Calculated properties

We ran r²SCAN with HSE06 band edges on interstitial O (O_i) in cubic ZnSc2O4 (Fd-3m) (remark: further charges may be stable) and found that its luminescence band width at 300 K for capture of a hole by the defect with charge -2 is 0.66 eV.
When a vanadium monovacancy (v_V) in orthorhombic Mg2VN3 (Cmc21) is calculated with r²SCAN with HSE06 band edges (remark: further charges may be stable), the luminescence band width at 300 K for capture of a hole by the defect with charge 0 is 0.59 eV.
When antisite Sn on the Sr sublattice (Sn_Sr) in orthorhombic strontium stannate (Cmcm) is calculated with r²SCAN with HSE06 band edges, the luminescence band width at 300 K for capture of a hole by the defect with charge 0 is 0.54 eV.
We ran r²SCAN with HSE06 band edges on W on Nb's site in NbSbO4 (Pna21) (remark: further charges may be stable) and found that its luminescence band width at 300 K for capture of a hole by the defect with charge 0 is 0.54 eV.
We ran r²SCAN+rVV10 with HSE06 band edges on a Te monovacancy (V_Te) in monoclinic Ag2Ga2Te3Se (C2) (site at 0 0.71 0, multiplicity 2, Wyckoff letter a) (remark: further charges may be stable) and found that its luminescence band width at 300 K for capture of a hole by the defect with charge -2 is 0.18 eV.
When Se vacancy in Ga5As3Se3 (Pmm2) (site 1b at 0 0.5 0.76) is calculated with r²SCAN+rVV10 with HSE06 band edges, the luminescence band width at 300 K for capture of a hole by the defect with charge -1 is 0.24 eV.
When a P monovacancy (V_P) in rhombohedral Li4SrP2 (R-3m) is calculated with r²SCAN with HSE06 band edges (remark: further charges may be stable), the PL band width W(300 K) for electron capture by the +2 state is 0.35 eV.
We ran r²SCAN+rVV10 with HSE06 band edges on a Sb atom occupying a Sn lattice site (Sb_Sn) in monoclinic Mg4SnSe6 (Cc) (remark: further charges may be stable) and found that its luminescence band width at 300 K for capture of a hole by the defect with charge -1 is 0.43 eV.